First-principles data

Calculations on the gas-phase ligand exchange WH(O)Cl3 + BH3 → WH2(O)Cl2 + BH2Cl with ωB97X-D3(BJ) yield a d(W-Cl) for the reacting bond of reactant 1 of 2.27 Å, a Mayer's bond order for the reacting tungsten-chlorine bond in the first-listed reactant of 1.13, a Hirshfeld stockholder charge of the first reactant's tungsten atom of 0.64 e, a B–H interatomic distance for the bond undergoing reaction in the second reactant of 1.20 Å, a BO_Mayer(B–H) of the reacting bond in reactant 2 of 0.98 and a Hirshfeld charge on B in the second reactant of 0.18 e.